Calculated properties

wurtzite AlN with Sc on an Al site paired with a vacant N site at the 180° domain wall on (10-10) (IDB* zigzag boundary, defect charge q = +1, at (0.333, 0.667, 0) and (-0.333, 0.333, 0) in units of the non-polar parent's lattice vectors, sheet density of one defect per 185 Å², wall translated with a flat profile) was studied in r2SCAN+rVV10 (remark: not checked against measurements), where its barrier for the same area of wall without the defect equals 6.034 eV.
Al in place of Hf at the 180° domain wall on (010) in polar orthorhombic (Pca21) HfO2 (with the tetragonal pattern reversed and the polar layers in register, which is locally Pbca, at +1% biaxial strain across the polar axis, charge -1, defect at (0, 0, 0) of the non-polar parent's cell, one defect per 53 Å² of wall, wall moving with oxygen crossing the cation plane) was studied in r2SCAN on r2SCAN+rVV10 geometries (remark: not checked against measurements), where its barrier for the same area of wall without the defect equals 0.898 eV.
Within LDA on r2SCAN+rVV10 geometries, Ta in place of Hf at the 180° domain wall on (100) in polar orthorhombic (Pca21) HfO2 (with the tetragonal pattern kept and the polar layers in register, charge +1, defect at (0, 0, 0) of the non-polar parent's cell, one defect per 51 Å² of wall, wall moving with oxygen staying in its cation tetrahedron) (remark: not checked against measurements; depends on the cell's width) is found to have a barrier for the same area of wall without the defect of 0.316 eV.
Within r2SCAN+rVV10, Sc substituting for Ga paired with O substituting for N at the 180° domain wall on (10-10) in wurtzite GaN (IDB* zigzag boundary, defect charge q = +1, at (0.333, 0.667, 0) and (0.333, 0.667, -0.5) in units of the non-polar parent's lattice vectors, sheet density of one defect per 99 Å², wall translated with a flat profile) (remark: not checked against measurements) is found to have a barrier for the same area of wall without the defect of 3.439 eV.
Within LDA on r2SCAN+rVV10 geometries, W-doped 180° (010) domain wall (W on the Hf site) in the polar orthorhombic Pca2_1 phase of Hf0.5Zr0.5O2 (sign change of the tetragonal order parameter at a locally Pbca wall, polar sheets in register, layer-by-layer cation order along c, charge +2 defect at (x, y, z) = (0, 0, 0) of the nonpolar parent cell, one every 53 Å² of wall, O crosses the metal plane during wall migration) (remark: not checked against measurements) is found to have a barrier for the same area of wall without the defect of 0.766 eV.
Within PBEsol on r2SCAN+rVV10 geometries, La in place of Hf paired with a vacancy of O at the 180° domain wall on (010) in polar orthorhombic (Pca21) HfO2 (with the tetragonal pattern reversed and the polar layers in register, which is locally Pbca, charge +1, defect at (0, 0, 0) and (0.25, -0.25, 0.25) of the non-polar parent's cell, 3-fold O site, one defect per 53 Å² of wall, wall moving with oxygen staying in its cation tetrahedron) (remark: not checked against measurements) is found to have a barrier for the same area of wall without the defect of 1.937 eV.
Within LDA on r2SCAN+rVV10 geometries, La-doped 180° (100) domain wall (La on the Hf site) in the polar orthorhombic Pca2_1 phase of Hf0.5Zr0.5O2 (wall preserving the tetragonal pattern and polar-layer registry, alternating cation layers stacked along c, defect of charge -1 at (0, 0, 0) in the nonpolar parent cell, one per 51 Å² of wall, oxygen shifting only within its metal tetrahedron as the wall advances) (remark: not checked against measurements; depends on the cell's width) is found to have a barrier for the same area of wall without the defect of 0.293 eV.
N-doped 180° (100) domain wall (N on the O site) in the polar orthorhombic Pca2_1 phase of ZrO2 (with the tetragonal pattern reversed and the polar layers in register, charge -1, defect at (0.25, 0.75, 0.25) of the non-polar parent's cell, 3-fold O site, one defect per 51 Å² of wall, wall moving with oxygen crossing the cation plane) was studied in r2SCAN on r2SCAN+rVV10 geometries (remark: not checked against measurements), where its barrier for the same area of wall without the defect equals 0.071 eV.
a proton attached to N at the 180° (10-10) domain boundary in wurtzite-type AlN (IDB*-type inversion domain wall (zigzag), defect in the +1 charge state, areal defect density 1/93 Å⁻², flat-wall migration) was studied in r2SCAN on r2SCAN+rVV10 geometries (remark: not checked against measurements), where its barrier for the same area of wall without the defect equals 3.110 eV.
Within HSE06 on r2SCAN+rVV10 geometries, V_O at the 180° (010) domain wall in orthorhombic Pca2_1 Hf0.5Zr0.5O2 (wall propagation with each O staying in its own cation tetrahedron, tetragonal mode unflipped, zero polar-layer shift, (001)-layered cations, defect charge +1, 3-fold O site at (0.25, 0.75, 0.25) of the nonpolar prototype cell, areal defect density 1/(53 Å²)) (remark: not checked against measurements) is found to have a barrier for the same area of wall without the defect of 0.145 eV.
an Y_Hf–V_O pair at the 180° domain wall lying in the (100) plane of the polar o-phase (Pca2₁) of HfO2 (with the tetragonal pattern reversed and the polar layers in register, charge +1, defect at (0, 0, 0) and (0.25, -0.25, 0.25) of the non-polar parent's cell, 3-fold O site, one defect per 51 Å² of wall, wall moving with oxygen crossing the cation plane) was studied in LDA on r2SCAN+rVV10 geometries (remark: not checked against measurements), where its barrier for the same area of wall without the defect equals 0.124 eV.
Within HSE06 on r2SCAN+rVV10 geometries, Si-doped 180° (110) domain wall (Si on the Hf site) in the polar orthorhombic Pca2_1 phase of Hf0.5Zr0.5O2 (with the tetragonal pattern reversed and the polar layers in register, cations ordered in planes that alternate along c, charge 0, defect at (0.5, 0.5, 0) of the non-polar parent's cell, one defect per 74 Å² of wall, wall moving with oxygen crossing the cation plane) (remark: not checked against measurements; depends on the cell's width) is found to have a barrier for the same area of wall without the defect of 0.283 eV.
Within r2SCAN+rVV10, an Al_Hf–V_O pair at the 180° domain wall lying in the (100) plane of the polar o-phase (Pca2₁) of Hf0.5Zr0.5O2 (charge state +1, 3-fold O site, defect positions (0, 0, 0) and (0.25, -0.25, -0.25) in the cell of the nonpolar parent phase, alternating cation layers along c, tetragonal pattern and polar-layer registry preserved, 1 defect/51 Å² of wall, O atoms stay in their cation tetrahedra as the wall advances) (remark: not checked against measurements; depends on the cell's width) is found to have a barrier for the same area of wall without the defect of 0.281 eV.
Within r2SCAN on r2SCAN+rVV10 geometries, Y-doped 180° (010) domain wall (Y on the Zr site) in the polar orthorhombic Pca2_1 phase of ZrO2 (defect of charge -1 at (0, 0, 0) in paraelectric parent coordinates, one per 54 Å² of Pbca-like wall, tetragonal pattern inverted, polar layers unshifted, oxygen traversing the cation plane as the wall advances) (remark: not checked against measurements) is found to have a barrier for the same area of wall without the defect of 0.688 eV.
N-doped 180° (010) domain wall (N on the O site) in the polar orthorhombic Pca2_1 phase of Hf0.5Zr0.5O2 (with the tetragonal pattern reversed and the polar layers in register, which is locally Pbca, cations ordered in planes that alternate along c, at +1% biaxial strain across the polar axis, charge -1, defect at (0.25, 0.25, 0.25) of the non-polar parent's cell, 4-fold O site, one defect per 53 Å² of wall, wall moving with oxygen crossing the cation plane) was studied in r2SCAN on r2SCAN+rVV10 geometries (remark: not checked against measurements), where its barrier for the same area of wall without the defect equals 0.820 eV.
Within r2SCAN+rVV10, Si dopant on the Al sublattice at the (10-10)-plane 180° domain wall in wurtzite AlN (zigzag IDB* held planar during migration, +4% biaxial strain normal to the polar axis, one defect in charge state +1 per 94 Å² of boundary) (remark: not checked against measurements) is found to have a barrier for the same area of wall without the defect of 2.007 eV.
Within PBEsol on r2SCAN+rVV10 geometries, Hf dopant on the Al sublattice at the (10-10)-plane 180° domain wall in wurtzite AlN (zigzag IDB* held planar during migration, +2% biaxial strain normal to the polar axis, one defect in charge state +1 per 93 Å² of boundary) (remark: not checked against measurements) is found to have a barrier for the same area of wall without the defect of 2.288 eV.
an Y_Hf–V_O pair at the 180° domain wall lying in the (100) plane of the polar o-phase (Pca2₁) of Hf0.5Zr0.5O2 (with the tetragonal pattern reversed and the polar layers in register, cations ordered in planes that alternate along c, charge +1, defect at (0, 0, 0) and (0.25, -0.25, 0.25) of the non-polar parent's cell, 3-fold O site, one defect per 51 Å² of wall, wall moving with oxygen crossing the cation plane) was studied in r2SCAN+rVV10 (remark: not checked against measurements), where its barrier for the same area of wall without the defect equals 0.112 eV.
V_O at the 180° (010) domain wall in orthorhombic Pca2_1 HfO2 (tetragonal mode in phase across the wall, in-register polar layers, +2 charge state, defect position (0.25, 0.75, 0.25) in nonpolar parent cell units, O site of coordination number 3, one defect every 53 Å² of wall, non-crossing wall motion (O within its cation tetrahedron)) was studied in PBEsol on r2SCAN+rVV10 geometries (remark: not checked against measurements), where its barrier for the same area of wall without the defect equals 0.234 eV.
Within HSE06 on r2SCAN+rVV10 geometries, Li dopant on the Al sublattice at the (11-20)-plane 180° domain wall in wurtzite AlN (armchair IDB, q = -2, 1 defect per 107 Å² of wall, rigid planar wall motion) (remark: not checked against measurements) is found to have a barrier for the same area of wall without the defect of 2.017 eV.
Sr-doped 180° (100) domain wall (Sr on the Hf site) in the polar orthorhombic Pca2_1 phase of HfO2 (wall without tetragonal-mode reversal or polar-layer shift, moving with O kept inside its cation tetrahedron, one q = -2 defect per 51 Å² of wall, located at (0, 0, 0) in the non-polar parent cell) was studied in r2SCAN+rVV10 (remark: not checked against measurements; depends on the cell's width), where its barrier for the same area of wall without the defect equals 0.308 eV.
Within LDA on r2SCAN+rVV10 geometries, N-doped 180° (110) domain wall (N on the O site) in the polar orthorhombic Pca2_1 phase of HfO2 (with the tetragonal pattern reversed and the polar layers in register, charge -1, defect at (0.25, 0.75, 0.25) of the non-polar parent's cell, 3-fold O site, one defect per 73 Å² of wall, wall moving with oxygen crossing the cation plane) (remark: not checked against measurements; depends on the cell's width) is found to have a barrier for the same area of wall without the defect of 0.271 eV.
a lead vacancy point defect sitting on the 180° wall between ferroelectric domains, wall plane (110), in the tetragonal phase of PbTiO3 (under SrTiO3 epitaxial constraint on a and b, charge state -2, defect at (0, 0, 0) in paraelectric-cell coordinates, wall area per defect 91 Å²) was studied in r2SCAN+rVV10 (remark: not checked against measurements), where its barrier for the same area of wall without the defect equals 0.339 eV.
V_O at the 180° (010) domain wall in orthorhombic Pca2_1 ZrO2 (3-coordinate O site, defect at (0.25, 0.75, 0.25) of the nonpolar prototype cell, charge state +2, one per 54 Å² of a Pbca-type wall that reverses the tetragonal pattern, keeps polar-layer registry and moves with O crossing the cation plane) was studied in r2SCAN+rVV10 (remark: not checked against measurements), where its barrier for the same area of wall without the defect equals 0.656 eV.